Computed values

## N segregated at the Σ5 (210)[001] symmetric tilt grain boundary in bcc Mo, one segregated atom for every 0.89 nm² of boundary
DFT-PBEsol results
remark: the same calculation in r2SCAN missed its lab check
segregation energy from an interstitial site in bulk Mo (negative if bound) (most stable site): -2.21 eV